Calculated properties

CaP2N4 (space group No. 9), absolute temperature 300 K by r2SCAN meta-GGA => cubic forces at classical thermal displacements percent of harmonic 11, four phonon percent of heat carrying phonons scattering 7, tunnelling percent of conductivity 4
TlH2PO3 (space group Pna21), electrons by HSE06 with spin–orbit coupling => Seebeck coefficient at 900 K (doping 1e+18 per cm³) -618 μV/K, Seebeck coefficient at 900 K (doping 1e+19 per cm³) -421 μV/K, Seebeck coefficient at 900 K (doping 1e+20 per cm³) -229 μV/K, Seebeck coefficient at 900 K (doping 1e+21 per cm³) -75 μV/K